Computed values

[HSE06 hybrid DFT] monoclinic HfO2 [P21/c], Zr on Hf's site next to a vacancy of O, on the O site with 4 Hf neighbours at a mean 2.20 Å, net spin 1 μB at charge +1 and 0 μB at charge 0, in a metastable form at charge +1: transition level above valence band (+1/0) = 3.65 eV, transition level below conduction band (+1/0) = 2.07 eV